| crystal | system | theory | remark | result |
|---|---|---|---|---|
| ligand exchange reaction [IrCl2(H2O)4]⁺ + Cl⁻ → [IrCl3(H2O)3] + H2O in water | - | r2SCAN-D4/SMD//B3LYP-D4 with 12 explicit outer waters | the same calculation in ωB97M-V/SMD missed its lab check; the method's mean absolute error on like measurements is 1.9 log units | log₁₀ K_bind (25 °C) 2.6 |
| interstitial H in amorphous Ga-Zn oxide (Ga:Zn = 2:1) | 168-atom sample no. 4 | HSE06 (relaxed in HSE06) | a learned potential made the glass; the activation energy is too high, to judge by measurements | percolation barrier for migration, referenced to the deepest site, charge +1 1.44 eV |